InGaZnO4 (amorphous, low density, 5.24 g/cm³), O atom (neighbours Ga at 1.82 Å (which has 4 O), Ga at 1.91 Å (4 O), Ga at 1.92 Å (4 O); 1.84 Å from the defect) at an O vacancy (charge +2; the missing O was bonded to 1 In and 2 Ga; nearest metals Ga at 1.9 Å, Ga at 2.2 Å, In at 2.7 Å, Ga at 3.2 Å and Zn at 3.5 Å) / HSE06 ΔSCF on r2SCAN geometries (remark: not checked against measurements; a learned potential made the glass; without the cell's charged background, about 0.2 eV higher per unit of positive charge) / core-level O 1s binding-energy shift (relative to its element's mean in the defect-free film): 1.12 eV